DFT results

According to rev-vdW-DF2, the band of the Hf-S stretch of SH bonded to Hf (mixed with the torsion of SH bonded to Hf; one mode per cell) at the reacting site after the step O-HfBr3* + H2S → O-HfBr2(SH)* + HBr (earlier: HfBr4 binds at O-H and loses Br as HBr) on α-cristobalite SiO2(101) with 4.9 single silanols per nm² (1.6 nm² cell) (remark: such values missed their lab check in r2SCAN+rVV10; the product may have lower forms; less sure, as it couples to atoms that were held) has a harmonic frequency ω of 329 cm^-1.